## SnSi3 in R-3m, -1.5% biaxial strain in the (0001) plane
CHGNet 0.3.0 (machine-learned potential) results
lowest Γ-point phonon frequency excluding acoustic modes (imaginary reported as negative): -27.72 cm^-1